First-principles data

excess Cu atom dissolved in P-doped SiO2 glass with P:Si of 1:8, charge +1, mean over cells | DFT-r2SCAN (remark: the glass is a bond-switching model) | Cu Bader charge, transition-state configuration of migration: 0.77 e | total magnetic moment at the transition state of migration: 0 μB | NN distance of Cu (migration transition state, TS): 1.98 Å | elastic strain energy of the glass network at the migration transition state: 0.77 eV
O at the Σ7 (111) twist grain boundary in fcc Cu, interstitial, 2.58 solute atoms per nm² | r²SCAN + Landauer transport (remark: this method missed its lab check on pure metals' clean boundaries; the solute changed the boundary's structure; may not be converged) | segregation-induced change in GB specific resistance: 0.315 fΩ m² | specific resistance (resistance × area): 0.419 fΩ m² | 1 − T̄ (T̄ = mean electron transmission probability): 31.8 % | Landauer conductance per unit cross-sectional area: 0.7602 ×10¹⁵ S/m²
bare beta-Ga2O3(010), reaction Ga* + 3 H(Me2amd)(g) → Ga vacancy holding 3 H + Ga(Me2amd)3(g) (Me2amd = N,N'-dimethylacetamidinate) at a top Ga atom (originally bonded to 3 O), 1.37 nm² cell | HSE06-D3(BJ)//r²SCAN+rVV10 (remark: r2SCAN+rVV10 missed its lab check on which materials etch; the surface is metastable, as it has a lower form) | overall reaction energy per atom removed: -2.68 eV
gas-phase electron-impact dissociative ionization e + TaHF2 → TaF2⁺ + H + 2e | CCSD(T)//ωB97X-D3(BJ) (remark: not checked against measurements; a ground state's spin is unsure) | thermochemical threshold at 0 K: 11.24 eV
amorphous InGaZnO4 of low density (5.24 g/cm³), O atom (bonded to 3 In and 1 Zn; 2.65 Å from the defect) at an O vacancy (charge +2; the missing O was bonded to 2 In and 2 Zn; nearest metals Zn at 2.3 Å, Zn at 3.1 Å, In at 3.1 Å and In at 3.2 Å) | DFT-r2SCAN (remark: such values missed their lab check; a learned potential made the glass; the sign means little, as η is near 1) | ¹⁷O C_Q: 1.97 MHz | asymmetry parameter η of the electric field gradient tensor: 0.91
methylated amorphous SiO2 (a model of SiOCH), with 2.8 Si-CH3 and 1.4 OH per nm², tricarbonyl(trimethylenemethane)ruthenium adsorbed, 1.45 nm² cell | ωB97M-V//r²SCAN+rVV10 (remark: not checked against measurements; one patch of a glass that a learned potential made; the slab may have a lower form) | energy change on adsorption of the intact molecule (negative if bound): -0.64 eV
process WCl5(SH)(g) + e⁻ → WCl4(SH)(g) + Cl⁺(g) + 2e⁻ | B2GP-PLYP-D3(BJ)//ωB97X-D3(BJ) (remark: not checked against measurements) | thermochemical threshold at 0 K: 14.91 eV
bare α-Al2O3(0001), ordered monolayer of the thiol C12H23F3S (R-SH → RS* + H*, R = 12,12,12-trifluorododecyl, H* on a surface anion), 2.56 molecules per nm², 1 per cell | BEEF-vdW on rev-vdW-DF2 geometries (remark: not checked against measurements) | per-molecule reaction energy ΔEr (from the uncoated surface and gaseous reactant, ΔEr < 0 favorable): -2.07 eV
amorphous Si3N4 with 4.3 NH2 and 4.3 NH per nm², carrying the product of N-H* + Ru(EtCp)2 → N-Ru(EtCp)* + EtCpH, reaction Ru(EtCp)* + H2 → RuH* + EtCpH, 1.16 nm² cell, gas at 10 Pa | transition-state theory on HSE06-D3(BJ)//r²SCAN+rVV10 (remark: not checked against measurements; a structure isn't fully relaxed; its edge-sharing tetrahedra may be unusually reactive; one patch of a glass that a learned potential made; the precursor's own reaction is doubtful; the product can fall back, so it assumes a further step that takes 1 s; the slab has a lower form; with estimated vibrations) | log10 of the net turnover frequency in s⁻¹ at 150 °C, neglecting competing reactions: -20.5 | log10 of the net turnover frequency in s⁻¹ at 250 °C, neglecting competing reactions: -18.8 | log10 of the net turnover frequency in s⁻¹ at 350 °C, neglecting competing reactions: -16.8 | log10 of the net turnover frequency in s⁻¹ at 450 °C, neglecting competing reactions: -13.5
Ruddlesden-Popper Sr2TiO4 with 2 La_Sr + 2 Na_Sr in a supercell of 4 formula units, lowest arrangement found, stress-free, space group Cmm2, the ideal Ruddlesden-Popper cell's axes a ≤ b | PBEsol on r²SCAN+rVV10 geometries (remark: not checked against measurements) | mean Born dynamical charge of strontium in the a direction: 2.36 e | mean strontium dynamical effective charge along the b axis: 2.35 e | mean Z*cc(Sr): 2.69 e | mean Born dynamical charge of titanium in the a direction: 6.55 e | mean titanium dynamical effective charge along the b axis: 6.53 e | mean Z*cc(Ti): 4.67 e
regular Si-N bond near the interface of Si3N4 on Si(001), 0.5 Å into the Si from interface 1, total charge 0, reaction: Si-N + H2O → Si-OH + H-N | r²SCAN+rVV10 (remark: one path at one site in one model; the start is hardly a minimum; not checked against measurements) | IS energy referenced to the separated reactants, neutral site and gas-phase H2O: 0.41 eV
polar dissociation of an isolated SeOCl molecule to SeCl⁺ and O⁻ by electron impact | B2GP-PLYP-D3(BJ)//ωB97X-D3(BJ) (remark: not checked against measurements) | thermochemical threshold at 0 K: 11.78 eV
gas-phase dissociative ionization e⁻ + Ru(EtCp)Et(CO) → RuEt(CO) + EtCp⁺ + 2 e⁻ | PBE0-D3(BJ)//ωB97X-D3(BJ) (remark: not checked against measurements; a ground state's spin is unsure) | thermochemical threshold at 0 K: 11.82 eV
a-In-Zn-O (cation ratio In:Zn = 1:2), O atom (bonded to 1 In and 3 Zn; 2.66 Å from the defect) at an O vacancy holding two H (charge 0; as two H on metals; the missing O was bonded to 2 In and 2 Zn; nearest metals Zn at 1.9 Å, In at 2.1 Å, In at 2.2 Å, Zn at 3.0 Å and Zn at 3.3 Å) | DFT-r2SCAN (remark: not checked against measurements; a learned potential made the glass; with the core hole its sign may differ) | O 1s BE shift (initial state only) vs. mean O BE of the defect-free film: -0.34 eV | initial-state O 1s core-level shift (CLS) from the same atom's binding energy in the pristine structure: -0.30 eV
amorphous oxide with a metal composition of In:Ga:Zn = 1:1:2, In atom (with a share of the trapped electrons; neighbours O at 2.05, 2.12, 2.22 and 2.36 Å; nearest metal In at 2.74 Å; 2.78 Å from the defect) at interstitial H (charge -1; as a hydroxyl; nearest metals Ga at 2.4 Å, In at 2.7 Å, In at 2.8 Å, Zn at 3.0 Å and In at 3.0 Å) | DFT-r2SCAN (remark: a learned potential made the glass; it may ionize in a larger cell; metals trap two of the electrons, and in HSE06 such forms are almost never as stable as charge +1; includes a lasting rearrangement of the glass) | number of s electrons gained within the atom's sphere on introducing the defect: 0.12
decomposition of surface-bound CH2CCC to surface-bound CHCCC and hydrogen adatom on Ru(0001) | rev-vdW-DF2 (remark: this method missed its lab check) | forward barrier Ea,fwd, referenced to the adsorbed reactant: 0.62 eV